| compound | symmetry | system | functional | remark | result |
|---|---|---|---|---|---|
| EuAgP | #194 | Sb replacing P, substituted fraction x = 1/8 | r2SCAN meta-GGA | - | density of states within about 0.4 eV of the Fermi level 1.931 states/eV per atom; spin polarisation near the Fermi level 99.08 %; net spin moment of the cell 56 μB; largest spin moment on one atom 6.910 μB |
| FeRh4Si2(10-11) surface | #166 | t_film = 10.4 Å | HSE06 hybrid DFT | - | calculated band gap 0.00 eV |
| BaSrAgB2S6 | #8 | - | r²SCAN+D3(BJ) | - | calculated band gap 0.00 eV |
| CaRuBi2O8 | #10 | neutral Ca on the Bi site, supercell size: 24 atoms, reference: pure elements | SOGGA | - | defect formation energy -2.76 eV |
| CaBiS2Br(010) surface | #12 | t_film = 8.0 Å | r2SCAN meta-GGA | - | ionization energy 6.03 eV |
| Cd4HgS3Se2 | #160 | - | PET-MAD-S 1.6 (machine-learned potential) | - | energy of formation -0.68 eV/atom |
| CdHg2Zn3S6 | #156 | neutral S-site vacancy (next to 1 Hg and 3 Zn), supercell size: 48 atoms, reference: pure elements | TM | doubtful: it includes the strain energy of another functional's geometry | defect formation energy 1.90 eV |
| In3Al2AsSb4 | C2 | neutral Al interstitial, 30-atom cell | DFT (PBEsol) | - | calculated widest gap near the Fermi level 0.308 eV; calculated gap between filled and empty levels 0.000 eV |
| Cu2Al(10-10) surface | #164 | t_film = 14.2 Å | r2SCAN meta-GGA | doubtful: the cells may differ in a second way, such as a distortion that only some of them made, so their differences needn't come from the stated change | work function 4.36 eV |
| Ba2InGaO5 | #46 | - | DFT (PBEsol) | - | lattice constant a 15.44 Å; lattice constant b 6.120 Å; lattice constant c 5.916 Å; density 6.407 g/cm³; mean distance to the nearest neighbour 2.106 Å; mean distance from Ba to its 9 nearest neighbours 2.867 Å |
| CdHgZn2Se4 | #1 | neutral Cd on the Hg site, supercell size: 32 atoms, reference: pure elements | HSE06 hybrid DFT | doubtful: it includes the strain energy of another functional's geometry | defect formation energy -0.92 eV |
| MoP2 | Cmc21 | Cd substituting for Mo, 1 in 12 | r²SCAN+SOC | - | density of states within about 0.4 eV of the Fermi level 0.223 states/eV per atom |
| In2GaTe3 | P-3m1 | - | optB86b-vdW | - | density of states within about 0.4 eV of the Fermi level 0.446 states/eV per atom |
| Cs4IrO4(010) surface | #12 | t_film = 13.3 Å | HSEsol | - | largest spin moment on one atom 1.708 μB |
| Re3SnS4Te4 | R3m | P substituting for S (next to 3 Re), 1 in 16 | r²SCAN+D3(BJ) | - | density of states within about 0.4 eV of the Fermi level 0.400 states/eV per atom |
| V2TiMoO8 | Cmm2 | - | r2SCAN meta-GGA | - | lattice constant a 6.495 Å; lattice constant b 6.557 Å; lattice constant c 5.839 Å; density 4.991 g/cm³; mean distance to the nearest neighbour 1.918 Å; shortest distance between two atoms 1.874 Å |